{"compound": "[Pd(H2O)4]²⁺ + NO3⁻ = [Pd(NO3)(H2O)3]⁺ + H2O (aqueous)", "system": "ligand, in any protonation state: nitrate", "method": "r2SCAN-D4/SMD//B3LYP-D4 with no outer waters", "remark": "the same calculation in ωB97M-V/SMD missed its lab check; the method's mean absolute error on like measurements is 8.8 log units", "log K for binding at 25 °C": 7.4}
{"compound": "amorphous InGaZnO_x (In/Ga/Zn molar ratio 2/3/1)", "system": "O atom (neighbours Zn at 1.98 Å (which has 4 O), In at 2.08 Å (4 O), Ga at 2.20 Å (4 O), In at 2.39 Å (6 O); 1.7 Å from the defect) at an O vacancy holding one H (charge 0; as H on metal; the missing O was bonded to 2 In and 2 Ga; nearest metals In at 1.7 Å, Zn at 1.8 Å, Ga at 2.2 Å, Ga at 3.2 Å and Ga at 3.6 Å)", "method": "LAK on r2SCAN geometries", "remark": "a learned potential made the glass; it may ionize in a larger cell; this form is never the stable one in HSE06", "site-projected s spin magnetisation (PAW sphere) [electrons]": 0.006, "atomic p spin population (PAW sphere) [electrons]": 0.095}
{"compound": "Zr-substituted rutile TiO2 (1 Zr_Ti per 8-f.u. cell)", "system": "(101) thin film commensurately strained to RuO2, film space group P-1", "method": "r2SCAN+rVV10", "remark": "not checked against measurements; for one orientation of the dopants", "total-energy difference (strained minus stress-free cell) [meV per formula unit]": 39.0, "average in-plane stress (tensile positive) [GPa]": -8.6, "in-plane strain εa imposed through the basal lattice constant (tensile > 0) [%]": -3.45, "in-plane lattice-mismatch strain via c (negative if compressive) [%]": 3.80}
{"compound": "monoclinic (P21/c) HfO2 with Be on 3.12% of the cation sites and compensating vacancies on 1.56% of the O sites", "system": "clamped to the polar phase's (001) plane at -2% biaxial strain, in its own lowest orientation, one quasi-random Hf31BeO63 cell", "method": "r2SCAN+rVV10", "remark": "not checked against measurements", "⟨ε^S⟩, static relative permittivity": 16.4, "static permittivity normal to the film at fixed strain, with its long axis along the film's normal and its twofold axis in the film's plane": 14.3, "ε∞ (mean)": 4.54, "lowest principal clamped static permittivity ε^S": 14.0, "intermediate principal static dielectric constant at constant strain": 17.4, "greatest principal value of the static relative permittivity tensor at zero strain change": 17.8}
{"compound": "aqueous cleavage of the Si-O bond of Si(OH)2(O⁻)-OSiH3 (a cluster model of SiO2 in an alkali) by F⁻", "system": "3 additional explicit H₂O, etchant at 1 mol L⁻¹, associative reaction path", "method": "ωB97M-V/SMD//B3LYP-D4", "remark": "this method missed its lab check; continuum solvation is poor at so high a charge", "ΔE‡_elec(gas) contribution to ΔG‡ (25 °C) [kJ mol⁻¹]": 180.6, "ΔΔG‡_solv (continuum model, 25 °C) [kJ mol⁻¹]": -183.2, "zero-point energy contribution to the Gibbs free energy of activation at 25 °C [kJ mol⁻¹]": 5.1, "thermal enthalpy part of the Gibbs energy barrier at 25 °C [kJ mol⁻¹]": -1.8, "entropic contribution (−TΔS‡) to the Gibbs free energy of activation at 25 °C [kJ mol⁻¹]": 56.8}
{"compound": "bare NiSi(010), in the setting Pnma, whose b is the shortest axis", "system": "surface Si atom (bonded to 4 Ni and Si, and to Br of the adsorbate; 0.1 Å above the adsorbate-free surface's top heavy atom) beside reacted SiBr4 (split into Br3Si (on Ni and Si) and Br (on Si)), coverage 0.89 per nm²", "method": "r2SCAN on r2SCAN+rVV10 geometries", "remark": "the thin slab distorts; the surface is metastable, as it has a lower form; other products may be lower", "initial-state Bader charge of Si (no core hole) [e]": 0.75, "Bader charge on core-ionised Si, counting the hole's positive charge [e]": -0.11}
{"compound": "freestanding (111)-oriented Hf0.5Zr0.5O2 thin film 5 cation layers thick, cut from the ferroelectric orthorhombic Pca2_1 phase", "system": "polar axis c, Hf and Zr in alternate planes, at -1.5% biaxial strain, with 1 × (OH⁻ added on the positive face and H⁺ added on the negative face) per 44 Å² cell", "method": "PBEsol on r2SCAN+rVV10 geometries", "remark": "not checked against measurements", "γ_surf (mean of both faces, relative to the equally strained crystal and free H2O at 0 K) [J m-2]": 0.87, "energy relative to the bulk monoclinic (P21/c) phase without strain and free H2O at 0 K [meV per cation]": 310.6, "excess energy of the equally strained parent bulk over the zero-strain bulk monoclinic polymorph (P21/c) [meV per cation]": 70.5, "reaction energy relative to the bare film per pair of charges added to the surfaces, with uptake of H2O (negative if favorable) [eV]": -2.333}
{"compound": "CuAl", "space_group": "C2/m", "system": "Al_Cu-V_Cu pair, beta = 125°", "method": "RPBE", "remark": "the same calculation in r2SCAN missed its lab check on diffusion in compounds; a lower path may exist", "a-axis diffusion barrier [eV]": 1.23, "total activation enthalpy of diffusion along [100], ΔHf + ΔHm, at stoichiometry and 300 °C [eV]": 1.90, "a-direction migration barrier Em (reference: lowest metastable intermediate on the path) [eV]": 1.16, "migration barrier along b [eV]": 1.19, "E_f + Em for diffusion along [010], stoichiometric crystal at 300 °C [eV]": 1.86, "migration energy along b, referenced to the lowest-energy metastable state on the migration path [eV]": 1.07}
{"compound": "H2O adsorbate on Al-terminated γ-TiAl (110)", "method": "detailed balance with unit sticking on optB88-vdW//rev-vdW-DF2", "remark": "the same calculation in rev-vdW-DF2 missed its lab check on binding energies", "log10 of the rate constant for desorption in s⁻¹ at 200 °C": 9.5, "log10 of the rate constant for desorption in s⁻¹ at 300 °C": 10.3, "log10 of the rate constant for desorption in s⁻¹ at 400 °C": 10.9}
{"compound": "amorphous Ga-Zn mixed oxide with a molar Ga-to-Zn ratio of 1:5", "system": "Zn atom (neighbours O at 2.01, 2.06 and 2.11 Å; nearest metal Zn at 2.92 Å; 2.1 Å from the defect) with the most spin in its sphere at an O vacancy (charge +1; the missing O was bonded to 4 Zn; nearest metals Zn at 1.8 Å, Zn at 2.1 Å, Zn at 2.3 Å, Zn at 2.5 Å and Zn at 3.4 Å)", "method": "HSE06 on r2SCAN geometries", "remark": "not checked against measurements; a learned potential made the glass; the isotropic part lacks core polarization; this form is never the stable one in HSE06", "⁶⁷Zn isotropic hf coupling [MHz]": 319, "principal value of A(⁶⁷Zn) with the smallest magnitude [MHz]": 309, "principal ⁶⁷Zn HFCC (middle in magnitude) [MHz]": 313, "largest-magnitude principal value of the ⁶⁷Zn hyperfine tensor [MHz]": 334}
{"compound": "oxygen diffusion from below toward the Ta(110) surface", "system": "1.6 O atoms/nm², from the most stable subsurface site within 2.15 Å of the surface to the most stable surface site", "method": "BEEF-vdW + harmonic transition-state theory on rescaled rev-vdW-DF2 geometries and vibrations", "base-10 logarithm of the rate constant in s⁻¹ at 200 °C": 11.7, "base-10 logarithm of the rate constant in s⁻¹ at 300 °C": 11.9, "base-10 logarithm of the rate constant in s⁻¹ at 400 °C": 12.1}
{"compound": "dissociation of adsorbed CH3N into adsorbed CH3 and N on Hf/N-terminated HfN(100)", "method": "harmonic transition-state theory on r2SCAN+rVV10//rev-vdW-DF2", "remark": "the same calculation in rev-vdW-DF2 missed its lab check on barriers; the program warned about an electronic state", "log10 k_fwd (s⁻¹) at 200 °C": -9.3, "log10 k_fwd (s⁻¹) at 300 °C": -5.6, "log10 k_fwd (s⁻¹) at 400 °C": -2.9, "log10(k_rev/s⁻¹) at 300 °C, per site at unit coverages": -4.3}
{"compound": "short-circuited Hf(0001)/wurtzite Al0.67Sc0.33N(0001)/Hf(0001) capacitor", "system": "8 cation planes thick, ordered alloy with zigzag chains of the rarer cation, hcp Hf strained to fit the film, single domain, at the interface that the polarization points away from", "method": "r2SCAN+rVV10", "remark": "not checked against measurements; an interface reacted", "area-normalised count of contacts from film nitrogen to electrode hafnium [per nm²]": 43.4, "shortest N(film)–Hf(electrode) distance [Å]": 2.22, "mean contact distance d(N_film–Hf_electrode) [Å]": 2.31, "area-normalised count of contacts from film aluminum to electrode hafnium [per nm²]": 21.7, "shortest Al(film)–Hf(electrode) distance [Å]": 2.86, "mean contact distance d(Al_film–Hf_electrode) [Å]": 2.89}
{"compound": "gaseous AlCl2(NH3)", "system": "name: amminedichloroaluminium", "method": "PBE0-D3(BJ)//ωB97X-D3(BJ)", "remark": "not checked against measurements", "vertical ionisation energy (VIE) [eV]": 7.43, "AIE [eV]": 6.21, "EA_v [eV]": 0.75, "adiabatic electron affinity (AEA) with the anion as a loose complex of fragments [eV]": 1.28, "anion VDE (anion is a weakly bound complex of fragments) [eV]": 2.99}
{"compound": "gaseous ZrCl(NH2)⁺", "system": "doublet, cation of: amidochlorozirconium", "method": "ωB97X-D3(BJ)", "d(Zr–Cl) [Å]": 2.264, "d(Zr–N) [Å]": 1.950, "bond angle ∠(Cl–Zr–N) [°]": 108}
{"compound": "HfO2:Si (Pca2₁, Si on 6.25% of cation sites)", "system": "(111) layer under equibiaxial strain of +1%, one Hf30Si2O64 special quasi-random cell, domain-wall-free switching through Pbcm with oxygen displaced across the cation layers", "method": "LDA", "remark": "not checked against measurements", "ferroelectric switching energy barrier [meV per formula unit]": 208.7, "energy difference between the reversed and initial states at fixed dopant positions [meV per formula unit]": 5.2, "Ps along c (ΔP/2) [μC/cm2]": 81.0}
{"compound": "amorphous In-Zn mixed oxide with a molar In-to-Zn ratio of 1:3", "system": "H on metal at an O vacancy holding two H (charge 0)", "method": "r²SCAN", "remark": "such values missed their lab check, which had only other elements; a learned potential made the glass; some sites include a lasting rearrangement of the glass", "site-averaged ²H NMR quadrupolar coupling magnitude C_Q (8 sites) [MHz]": 0.065, "smallest absolute ²H quadrupole coupling constant C_Q among 8 sites [MHz]": 0.050, "largest absolute ²H quadrupole coupling constant C_Q among 8 sites [MHz]": 0.076, "1σ dispersion in the magnitude of C_Q (e²qQ/h) for ²H over 8 sites [MHz]": 0.011, "size of the quadrupole coupling C_Q of ²H (mean over the 3 sites where it's bonded to 1 In and 1 Zn) [MHz]": 0.069, "size of the quadrupole coupling C_Q of ²H (mean over the 3 sites where it's bonded to 2 Zn) [MHz]": 0.067}
{"compound": "diamond cubic Si", "space_group": "Fd-3m", "system": "Mn on Si's site, in its lowest form at each charge", "method": "HSE06", "remark": "it may have changed its form", "ΔE_form (+1% strain, uniaxial stress ∥ [110], q = 0, most stable orientation) [meV]": -81}
{"compound": "LaPd", "space_group": "Cmcm", "method": "r2SCAN + Boltzmann transport", "remark": "this method missed its lab check", "electron-phonon resistivity at 295 K along [100] [μΩ cm]": 23.6, "b-axis phonon-limited resistivity at 295 K [μΩ cm]": 30.5, "ρc(295 K), phonon-limited [μΩ cm]": 17.3, "phonon-limited electrical resistivity at 295 K, averaged over directions [μΩ cm]": 22.5}
{"compound": "Hf0.5Zr0.5O2:Ce (Pca2₁, Ce on 6.25% of cation sites)", "system": "(111)-oriented film at +1% epitaxial strain, biaxial, one Hf15Zr15Ce2O64 special quasirandom structure, uniform switching through the t-phase", "method": "r²SCAN", "remark": "the same calculation in r2SCAN+rVV10 missed its lab check; real films switch at far lower fields", "intrinsic coercive field from the maximum slope of the switching path, forward [MV/cm]": 11.6, "intrinsic switching field from the maximum slope of the energy path, backward [MV/cm]": 11.3}
{"compound": "low-density amorphous InGaZnO4 (5.24 g/cm³)", "system": "O atom (bonded to 3 In and 1 Zn; 3.88 Å from the defect) at interstitial H (charge +1; as a hydroxyl; nearest metals Ga at 2.4 Å, In at 2.6 Å, Zn at 3.2 Å, Zn at 3.4 Å and Ga at 3.8 Å)", "method": "r²SCAN", "remark": "such values missed their lab check; a learned potential made the glass; the structure isn't a minimum in HSE06", "¹⁷O quadrupolar coupling constant C_Q [MHz]": 3.59, "electric field gradient asymmetry parameter": 0.55}
{"compound": "(100)-oriented Si substrate (2×1, every dimer atom bonded to one H) relative to an amorphous SiO2 substrate (4.1 OH/nm²)", "system": "initial uptake of (1-ethyl-1,4-cyclohexadiene)(ethylbenzene)ruthenium with no inhibitor, at 10 Pa precursor", "method": "transition-state theory on optB88-vdW//r2SCAN+rVV10 (no better than guessing on published processes)", "remark": "r2SCAN+rVV10 missed its lab check on sticking probabilities; first steps on ideal surfaces, not a film's selectivity; one patch of a glass that a learned potential made; the limits are for a further step that takes 1 s or no time; the reference surface relaxed to a lower form; the slab has a lower form; this approach missed its lab check on selectivity; uptake on H-terminated Si is rough; uptake on SiO2 is rough", "lower-limit uptake-rate ratio of hydrogen-passivated silicon to SiO2 at 250 °C (log10 scale)": -4.0, "lower-limit uptake-rate ratio of hydrogen-passivated silicon to SiO2 at 350 °C (log10 scale)": -4.6, "upper limit on the base-10 logarithm of the ratio of precursor uptake rates on hydrogen-passivated silicon versus SiO2 at 250 °C": 0.5, "upper limit on the base-10 logarithm of the ratio of precursor uptake rates on hydrogen-passivated silicon versus SiO2 at 350 °C": 1.2}
{"compound": "amorphous In-Ga mixed oxide with a molar In-to-Ga ratio of 1:1", "system": "O atom (bonded to 2 In and 1 Ga; 3.68 Å from the defect) at an O vacancy holding two H (charge 0; as two H on metals; the missing O was bonded to 2 In and 1 Ga; nearest metals Ga at 1.9 Å, In at 2.1 Å, In at 2.2 Å, Ga at 3.6 Å and In at 3.7 Å)", "method": "r²SCAN", "remark": "not checked against measurements; a learned potential made the glass; with the core hole its sign may differ", "initial-state chemical shift of the O 1s binding energy from its mean in the defect-free film [eV]": -0.26, "initial-state chemical shift of the O 1s XPS binding energy from the same atom's defect-free value [eV]": -0.15}
{"compound": "gas-phase dissociative ionization e⁻ + InMe3(C2H4) → InMe2(C2H4) + CH3⁺ + 2 e⁻", "method": "ωB97M-V//ωB97X-D3(BJ)", "remark": "not checked against measurements", "0 K thermochemical threshold energy [eV]": 12.47}
{"compound": "bare RuAl(110)", "system": "surface Ru atom (bonded to 6 Al and 4 Ru, and to I of the adsorbate; 0.1 Å above the adsorbate-free surface's top heavy atom; one of 6 alike) beside intact adsorbed HfI4, coverage 1.00 per nm²", "method": "RPBE ΔSCF on r2SCAN+rVV10 geometries", "remark": "its lab check passed, but had no case like this; partly dissociated, with a bond stretched by over 18%; its calibration, in a metal, may not carry over", "Ru 3d5/2 binding energy (referenced to the Fermi level, calibrated to one measured line) [eV]": 278.60}
{"compound": "clean (0001) surface of cobalt", "system": "surface Co atom (bonded to 9 Co, and to In of the adsorbate; level with the adsorbate-free surface's top heavy atom; one of 3 alike) beside reacted InMe3 (split into CH3In (on Co) and 2 × CH3 (on Co)), θ = 1.19 nm⁻²", "method": "PBEsol ΔSCF on r2SCAN+rVV10 geometries", "remark": "its lab check passed, but had no case like this; its calibration, in a metal, may not carry over; other products may be lower; about the mean of a spin-split line", "Co 2p3/2 binding energy (referenced to the Fermi level, calibrated to one measured line) [eV]": 778.15}
{"compound": "first intermediate in the aqueous cleavage of the Si-O bond of Si(OH)3-OSi(OH)3 (a cluster model of SiO2) by HF with HCl", "system": "3 further explicit waters, etchant at 1 mol/L, its parts already together, associative path; at this point: adduct", "method": "ωB97M-V/SMD//B3LYP-D4", "Wiberg bond index of the Si–O bond to the leaving group": 0.56, "IAO net charge q(Si) of the central atom [e]": 1.93, "IAO charge on the leaving O [e]": -1.04, "Wiberg bond order (WBO) of the new silicon–fluorine bond": 0.48}
{"compound": "Ir(CH2CHCH2)(CO)3 + AlCl3 → IrCl(CO)3 + Al(CH2CHCH2)Cl2 (gas-phase ligand exchange)", "method": "collision-limit rate theory on PW6B95-D3(BJ)//ωB97X-D3(BJ)", "remark": "not checked against measurements; no saddle was found, and the real rate may be far lower; one step's saddle wasn't found in DFT", "common logarithm of an upper bound on the second-order rate coefficient in cm³ molecule⁻¹ s⁻¹ at 100 °C in the infinite-pressure limit": -17.6, "common logarithm of an upper bound on the second-order rate coefficient in cm³ molecule⁻¹ s⁻¹ at 200 °C in the infinite-pressure limit": -15.5, "common logarithm of an upper bound on the second-order rate coefficient in cm³ molecule⁻¹ s⁻¹ at 300 °C in the infinite-pressure limit": -14.1, "common logarithm of an upper bound on the second-order rate coefficient in cm³ molecule⁻¹ s⁻¹ at 400 °C in the infinite-pressure limit": -13.2}
{"compound": "bare Cu(111)", "system": "O atom (bonded to C, and to Cu of the surface; accepting an H bond from O) of intact adsorbed hexafluoroacetylacetone (enol), coverage 1.14 per nm²", "method": "PBEsol ΔSCF on r2SCAN+rVV10 geometries", "remark": "not checked against measurements", "core-level O 1s binding-energy shift (relative to O bonded to C in gaseous Hhfac, after adding the adsorbate-free surface's work function) [eV]": -3.33}
{"compound": "ZrO2 (polar orthorhombic, No. 29) doped with Gd and Ta on 12.5% and 12.5% of the cation sites respectively", "system": "stress-free, single Zr24Gd4Ta4O64 special quasirandom structure, collective polarization reversal through the nonpolar tetragonal intermediate", "method": "LDA", "remark": "not checked against measurements", "ferroelectric switching energy barrier [meV per formula unit]": 27.0, "energy difference between the reversed and initial states at fixed dopant positions [meV per formula unit]": -2.1, "Ps along c (ΔP/2) [μC/cm2]": 55.0}
{"compound": "Mo(110), with half a layer of O in threefold hollows (2×1)", "system": "Cl atom (in BCl2; bonded to B, and to Mo of the surface) of reacted BCl3 (split into BCl2 (on Mo and O) and Cl (on Mo)), coverage 0.89 per nm²", "method": "r2SCAN ΔSCF on r2SCAN+rVV10 geometries", "remark": "its lab check passed, but had no case like this; other products may be lower", "Cl 2p3/2 binding energy (referenced to the Fermi level, calibrated to one measured line) [eV]": 200.24}
{"compound": "3-atom Al nanocluster on the hydroxylated α-Al2O3(0001) surface carrying 15.3 bridging OH per nm²", "system": "unreacted on the surface", "method": "PBEsol", "remark": "the same calculation in r2SCAN+rVV10 missed its lab check; may include a change of the surface itself; rests on an intact structure that is metastable against reacting with the surface", "energy of the heaped or upright form less the flat-lying form [eV]": -0.99}